## S migration along the Σ5 (310)[001] symmetric tilt grain boundary in fcc Ag
PBEsol results
remark: the same calculation in r2SCAN missed its lab check
segregation energy from the energetically most favorable site in bulk silver (negative if exothermic): -0.59 eV